Calculated properties

| formula | symmetry | system | theory | remark | result |
|---|---|---|---|---|---|
| rutile SnO2 | P42/mnm | O_i defect, in its lowest form at each charge | HSE06 | the supercell may bias an open shell's anisotropy; not checked against measurements | ε(+2/+1) − E_VBM at ΔV/V = -1.5% (hydrostatic) 0.367 eV; ε(+2/+1) − E_VBM at ΔV/V = +1.5% (hydrostatic) 0.337 eV; ε(+2/+1) − E_VBM at -2% biaxial (001) strain 0.338 eV; ε(+2/+1) − E_VBM at +2% biaxial (001) strain 0.402 eV; defect level E(+2/+1) − Ev in the most stable orientation, uniaxially stressed along [100] to -1% strain 0.366 eV; defect level E(+2/+1) − Ev in the most stable orientation, uniaxially stressed along [100] to +1% strain 0.373 eV |
| magnesium oxide MgO | - | F_O–V_Mg complex, in its lowest form at each charge | HSE06 | the supercell may bias an open shell's anisotropy; not checked against measurements | ε(0/-1) − E_VBM at ΔV/V = -1.5% (hydrostatic) 0.758 eV; ε(0/-1) − E_VBM at ΔV/V = +1.5% (hydrostatic) 0.738 eV; thermodynamic transition level 0/-1 above the valence band edge for -2% biaxial strain on (001), in the most stable defect orientation 0.735 eV; thermodynamic transition level 0/-1 above the valence band edge for +2% biaxial strain on (001), in the most stable defect orientation 0.730 eV; defect level E(0/-1) − Ev in the most stable orientation, uniaxially stressed along [110] to -1% strain 0.727 eV; defect level E(0/-1) − Ev in the most stable orientation, uniaxially stressed along [110] to +1% strain 0.707 eV |
| zincblende SiC | - | C_Si–H_i complex, in its lowest form at each charge | HSE06 | not checked against measurements | ε(+1/0) − E_VBM at ΔV/V = -1.5% (hydrostatic) 1.483 eV; ε(+1/0) − E_VBM at ΔV/V = +1.5% (hydrostatic) 1.460 eV; thermodynamic transition level +1/0 above the valence band edge for -2% biaxial strain on (001), in the most stable defect orientation 1.409 eV; thermodynamic transition level +1/0 above the valence band edge for +2% biaxial strain on (001), in the most stable defect orientation 1.304 eV; defect level E(+1/0) − Ev in the most stable orientation, uniaxially stressed along [110] to -1% strain 1.401 eV; defect level E(+1/0) − Ev in the most stable orientation, uniaxially stressed along [110] to +1% strain 1.421 eV |
| Si | - | Mn_Si defect, in its lowest form at each charge | HSE06 | - | ε(0/-1) − E_VBM at ΔV/V = -1.5% (hydrostatic) 0.631 eV; ε(0/-1) − E_VBM at ΔV/V = +1.5% (hydrostatic) 0.625 eV; thermodynamic transition level 0/-1 above the valence band edge for -2% biaxial strain on (001), in the most stable defect orientation 0.650 eV; thermodynamic transition level 0/-1 above the valence band edge for +2% biaxial strain on (001), in the most stable defect orientation 0.393 eV |
| sinoite (Si2N2O) | - | Zn_Si defect, in its lowest form at each charge | HSE06 | the supercell may bias an open shell's anisotropy; not checked against measurements | ε(0/-1) − E_VBM at ΔV/V = -1.5% (hydrostatic) 1.240 eV; ε(0/-1) − E_VBM at ΔV/V = +1.5% (hydrostatic) 1.175 eV; ε(0/-1) − E_VBM at -2% biaxial (001) strain 1.314 eV; ε(0/-1) − E_VBM at +2% biaxial (001) strain 1.147 eV; ε(0/-1) − E_VBM under [100] uniaxial stress at -1% strain 1.228 eV; ε(0/-1) − E_VBM under [100] uniaxial stress at +1% strain 1.180 eV |
| hexagonal La2O3 | P-3m1 | Bi_La defect, in its lowest form at each charge | HSE06 | not checked against measurements | ε(+2/0) − E_VBM at ΔV/V = -1.5% (hydrostatic) 1.360 eV; ε(+2/0) − E_VBM at ΔV/V = +1.5% (hydrostatic) 1.414 eV; ε(+2/0) − E_VBM at -2% biaxial (001) strain 1.438 eV; ε(+2/0) − E_VBM at +2% biaxial (001) strain 1.257 eV; defect level E(+2/0) − Ev in the most stable orientation, uniaxially stressed along [100] to -1% strain 1.362 eV; defect level E(+2/0) − Ev in the most stable orientation, uniaxially stressed along [100] to +1% strain 1.369 eV |
| monoclinic ZrO2 | P21/c | Ru_Zr defect, in its lowest form at each charge | HSE06 | the supercell may bias an open shell's anisotropy; not checked against measurements | ε(0/-1) − E_VBM at ΔV/V = -1.5% (hydrostatic) 2.810 eV; ε(0/-1) − E_VBM at ΔV/V = +1.5% (hydrostatic) 2.751 eV; ε(0/-1) − E_VBM at -2% biaxial (001) strain 2.993 eV; ε(0/-1) − E_VBM at +2% biaxial (001) strain 2.620 eV; ε(0/-1) − E_VBM under [100] uniaxial stress at -1% strain 2.825 eV; ε(0/-1) − E_VBM under [100] uniaxial stress at +1% strain 2.717 eV |
| α-quartz SiO2 | - | B_Si–C_O complex, in its lowest form at each charge | HSE06 | the supercell may bias an open shell's anisotropy; its two charges lie on unlike sites or axes; not checked against measurements | ε(0/-1) − E_VBM at ΔV/V = -1.5% (hydrostatic) 5.228 eV; ε(0/-1) − E_VBM at ΔV/V = +1.5% (hydrostatic) 5.117 eV; ε(0/-1) − E_VBM at -2% biaxial (001) strain 5.484 eV; ε(0/-1) − E_VBM at +2% biaxial (001) strain 4.763 eV; defect level E(0/-1) − Ev in the most stable orientation, uniaxially stressed along [100] to -1% strain 5.314 eV; defect level E(0/-1) − Ev in the most stable orientation, uniaxially stressed along [100] to +1% strain 5.110 eV |
| aluminum nitride AlN | - | C_Al defect, in its lowest form at each charge | HSE06 | a charge isn't stable at this strain; not checked against measurements | ε(0/-1) − E_VBM at ΔV/V = -1.5% (hydrostatic) 4.035 eV; ε(0/-1) − E_VBM at -2% biaxial (001) strain 4.155 eV |
| β-Si3N4 | P63/m | Nb_Si defect, in its lowest form at each charge | HSE06 | the supercell may bias an open shell's anisotropy; not checked against measurements | ε(0/-1) − E_VBM at ΔV/V = -1.5% (hydrostatic) 3.948 eV; ε(0/-1) − E_VBM at ΔV/V = +1.5% (hydrostatic) 3.882 eV; ε(0/-1) − E_VBM at -2% biaxial (001) strain 3.992 eV; ε(0/-1) − E_VBM at +2% biaxial (001) strain 3.825 eV; defect level E(0/-1) − Ev in the most stable orientation, uniaxially stressed along [100] to -1% strain 3.924 eV; defect level E(0/-1) − Ev in the most stable orientation, uniaxially stressed along [100] to +1% strain 3.860 eV |
| beta-Ga2O3 | C2/m | Cu_Ga defect, in its lowest form at each charge | HSE06 | the supercell may bias an open shell's anisotropy; not checked against measurements | ε(+1/0) − E_VBM at ΔV/V = -1.5% (hydrostatic) 0.300 eV; ε(+1/0) − E_VBM at ΔV/V = +1.5% (hydrostatic) 0.366 eV; ε(+1/0) − E_VBM at -2% biaxial (001) strain 0.186 eV; ε(+1/0) − E_VBM at +2% biaxial (001) strain 0.413 eV; ε(+1/0) − E_VBM under [100] uniaxial stress at -1% strain 0.293 eV; ε(+1/0) − E_VBM under [100] uniaxial stress at +1% strain 0.374 eV |
| monoclinic indium gallium zinc oxide InGaZnO4 | P2/m | Li_Zn–Sn_Ga complex, with its cations ordered, in its lowest form at each charge | HSE06 | the supercell may bias an open shell's anisotropy; not checked against measurements | ε(+1/0) − E_VBM at ΔV/V = -1.5% (hydrostatic) 0.185 eV; ε(+1/0) − E_VBM at ΔV/V = +1.5% (hydrostatic) 0.290 eV; ε(+1/0) − E_VBM at -2% biaxial (001) strain 0.283 eV; ε(+1/0) − E_VBM at +2% biaxial (001) strain 0.181 eV; ε(+1/0) − E_VBM under [100] uniaxial stress at -1% strain 0.244 eV; ε(+1/0) − E_VBM under [100] uniaxial stress at +1% strain 0.232 eV |
| zinc oxide ZnO | - | V_O–V_Zn complex, in its lowest form at each charge | HSE06 | not checked against measurements | ε(+1/0) − E_VBM at ΔV/V = -1.5% (hydrostatic) 0.452 eV; ε(+1/0) − E_VBM at ΔV/V = +1.5% (hydrostatic) 0.524 eV; ε(+1/0) − E_VBM at -2% biaxial (001) strain 0.420 eV; ε(+1/0) − E_VBM at +2% biaxial (001) strain 0.554 eV; defect level E(+1/0) − Ev in the most stable orientation, uniaxially stressed along [100] to -1% strain 0.470 eV; defect level E(+1/0) − Ev in the most stable orientation, uniaxially stressed along [100] to +1% strain 0.487 eV |
| wurtzite GaN | P63mc | vacancy of Ga, in its lowest form at each charge | HSE06 | the spin is unsure; not checked against measurements | ε(0/-1) − E_VBM at ΔV/V = -1.5% (hydrostatic) 1.466 eV; ε(0/-1) − E_VBM at ΔV/V = +1.5% (hydrostatic) 1.452 eV; ε(0/-1) − E_VBM at -2% biaxial (001) strain 1.366 eV; ε(0/-1) − E_VBM at +2% biaxial (001) strain 1.382 eV; defect level E(0/-1) − Ev in the most stable orientation, uniaxially stressed along [100] to -1% strain 1.409 eV; defect level E(0/-1) − Ev in the most stable orientation, uniaxially stressed along [100] to +1% strain 1.434 eV |
| polar orthorhombic HfO2 | Pca21 | C_O–H_i complex, in its lowest form at each charge | HSE06 | not checked against measurements | ε(-1/-3) − E_VBM at ΔV/V = -1.5% (hydrostatic) 5.002 eV; ε(-1/-3) − E_VBM at ΔV/V = +1.5% (hydrostatic) 4.904 eV; ε(-1/-3) − E_VBM at -2% biaxial (001) strain 4.943 eV; ε(-1/-3) − E_VBM at +2% biaxial (001) strain 4.891 eV; ε(-1/-3) − E_VBM under [100] uniaxial stress at -1% strain 4.929 eV; ε(-1/-3) − E_VBM under [100] uniaxial stress at +1% strain 4.972 eV |
| α-Al2O3 | R-3c | V_O defect, in its lowest form at each charge | HSE06 | the supercell may bias an open shell's anisotropy; not checked against measurements | ε(+1/0) − E_VBM at ΔV/V = -1.5% (hydrostatic) 4.004 eV; ε(+1/0) − E_VBM at ΔV/V = +1.5% (hydrostatic) 4.095 eV; ε(+1/0) − E_VBM at -2% biaxial (001) strain 3.897 eV; ε(+1/0) − E_VBM at +2% biaxial (001) strain 3.997 eV; defect level E(+1/0) − Ev in the most stable orientation, uniaxially stressed along [100] to -1% strain 4.019 eV; defect level E(+1/0) − Ev in the most stable orientation, uniaxially stressed along [100] to +1% strain 4.036 eV |